A F_i-H_i pair in monoclinic IGZO in #10 (Ga and Zn ordered in rows, charge +1, spin 1/2, about C1 symmetry, nucleus: H with 1 O at 0.97 Å, part of the defect, 5.74 Å from the atom with the most spin) was studied in HSE06 (remark: a lower, rearranged state exists), where its smallest-magnitude principal value of the ¹H hyperfine tensor equals -0.76 MHz, its median-magnitude eigenvalue of A(¹H) equals -1.04 MHz and its strongest principal component of the ¹H hyperfine interaction equals 1.60 MHz. Within HSE06, H_i in h-boron nitride in #194 (at the measured lattice, charge 0, spin 1/2, about C3v symmetry, nucleus: H with 1 B at 1.37 Å, part of the defect and with the most spin) (remark: this charge is never the stable one) is found to have a smallest-magnitude principal value of the ¹H hyperfine tensor of 958 MHz, a median-magnitude eigenvalue of A(¹H) of 958 MHz and a strongest principal component of the ¹H hyperfine interaction of 980 MHz. A H_i-O_i pair in beta-silicon nitride in #176 (charge 0, spin 1/2, about C1 symmetry, nucleus: H with 1 O at 0.97 Å, part of the defect, 0.97 Å from the atom with the most spin) was studied in HSE06 (remark: this charge is never the stable one), where its smallest-magnitude principal value of the ¹H hyperfine tensor equals 18.9 MHz, its median-magnitude eigenvalue of A(¹H) equals -58.9 MHz and its strongest principal component of the ¹H hyperfine interaction equals -95.4 MHz. Mg on Al's site next to interstitial H in α-Al2O3 in R-3c (charge -1, spin 1/2, about C3 symmetry, nucleus: H with 1 Mg at 1.90 Å, 1 Al at 1.91 Å and 6 O at 2.03 to 2.10 Å, part of the defect and with the most spin) was studied in HSE06 (remark: this charge is never the stable one), where its smallest-magnitude principal value of the ¹H hyperfine tensor equals 1423 MHz, its median-magnitude eigenvalue of A(¹H) equals 1423 MHz and its strongest principal component of the ¹H hyperfine interaction equals 1446 MHz. Within HSE06, a V_Mg-H_i pair in rock-salt magnesium oxide (charge +1, spin 1, about Cs symmetry, nucleus: H with 1 O at 0.98 Å, part of the defect, 3.14 Å from the atom with the most spin) (remark: HSE06, which gave the structure, may spread the hole too far) is found to have a smallest-magnitude principal value of the ¹H hyperfine tensor of -1.17 MHz, a median-magnitude eigenvalue of A(¹H) of -2.30 MHz and a strongest principal component of the ¹H hyperfine interaction of 4.13 MHz. A C_O-H_i pair in monoclinic HZO in #7 (polar orthorhombic phase, Hf and Zr in alternate (001) planes, charge 0, spin 1/2, on the O site with 2 Hf and 1 Zr at a mean 2.11 Å, about C1 symmetry, nucleus: H with 1 C at 1.10 Å, 1 Zr at 2.43 Å and 2 Hf at 2.48 to 2.54 Å, part of the defect, 1.1 Å from the atom with the most spin) was studied in HSE06 (remark: this charge is never the stable one), where its smallest-magnitude principal value of the ¹H hyperfine tensor equals 11.4 MHz, its median-magnitude eigenvalue of A(¹H) equals -19.6 MHz and its strongest principal component of the ¹H hyperfine interaction equals -51.6 MHz. A H_i-O_i pair in ferroelectric orthorhombic hafnium oxide (charge 0, spin 1/2, about C1 symmetry, nucleus: H with 1 O at 0.99 Å and 1 Hf at 2.26 Å, part of the defect, 3.2 Å from the atom with the most spin) was studied in HSE06 (remark: this charge is never the stable one; the electron may be partly the host's own), where its smallest-magnitude principal value of the ¹H hyperfine tensor equals 1.16 MHz, its median-magnitude eigenvalue of A(¹H) equals 2.44 MHz and its strongest principal component of the ¹H hyperfine interaction equals 8.48 MHz. An Au_Si-H_i pair in silicon-I (charge 0, spin 1, about Cs symmetry, nucleus: H with 1 Si at 1.69 Å and 1 Au at 1.71 Å, part of the defect, 1.71 Å from the atom with the most spin) was studied in HSE06 (remark: the ground state is unsure), where its smallest-magnitude principal value of the ¹H hyperfine tensor equals -12.2 MHz, its median-magnitude eigenvalue of A(¹H) equals -15.8 MHz and its strongest principal component of the ¹H hyperfine interaction equals -16.9 MHz. Within HSE06, interstitial H next to interstitial H in rutile TiO2 in P42/mnm (charge 0, spin 1, about C1 symmetry, nucleus: H with 1 O at 0.98 Å, part of the defect, 3.69 Å from the atom with the most spin) is found to have a smallest-magnitude principal value of the ¹H hyperfine tensor of -0.38 MHz, a median-magnitude eigenvalue of A(¹H) of -0.86 MHz and a strongest principal component of the ¹H hyperfine interaction of 1.20 MHz. H_i in sinoite (disilicon dinitride oxide) (charge 0, spin 1/2, about Cs symmetry, nucleus: H with 2 O at 2.34 to 2.44 Å and 2 N at 2.55 Å, part of the defect and with the most spin) was studied in HSE06 (remark: this charge is never the stable one), where its smallest-magnitude principal value of the ¹H hyperfine tensor equals 1419 MHz, its median-magnitude eigenvalue of A(¹H) equals 1422 MHz and its strongest principal component of the ¹H hyperfine interaction equals 1423 MHz. A V_C-H_i pair in 4H-silicon carbide (4H polytype, charge 0, spin 1/2, on the quasi-cubic site of C, about Cs symmetry, nucleus: H with 2 Si at 1.56 to 1.75 Å, part of the defect, 1.75 Å from the atom with the most spin) was studied in HSE06, where its smallest-magnitude principal value of the ¹H hyperfine tensor equals -20.0 MHz, its median-magnitude eigenvalue of A(¹H) equals -82.4 MHz and its strongest principal component of the ¹H hyperfine interaction equals -83.5 MHz. Interstitial H next to interstitial H in hexagonal La2O3 in P-3m1 (charge -1, spin 1/2, about C2 symmetry, nucleus: H with 6 O at 2.46 to 2.47 Å and 6 La at 2.71 to 2.77 Å, part of the defect and with the most spin) was studied in HSE06 (remark: this charge is never the stable one), where its smallest-magnitude principal value of the ¹H hyperfine tensor equals 1160 MHz, its median-magnitude eigenvalue of A(¹H) equals 1161 MHz and its strongest principal component of the ¹H hyperfine interaction equals 1167 MHz.